First-principles data

Crystal & Case & Method & Remark & ⁷¹Ga quadrupole coupling C_Q (eQV_zz/h) [MHz] & η$_Q$ \\
\hline
amorphous ternary oxide containing gallium and zinc in a mole ratio of 5 to 1 & Ga atom (bonded to 5 O; 2.56 Å from the defect) at interstitial H (charge +1; as a hydroxyl; nearest metals Ga at 2.5 Å, Ga at 2.6 Å, Ga at 2.6 Å, Ga at 2.7 Å and Ga at 3.3 Å) & r2SCAN meta-GGA & such values missed their lab check; a learned potential made the glass; includes a lasting rearrangement of the glass & -19.8 & 0.87 \\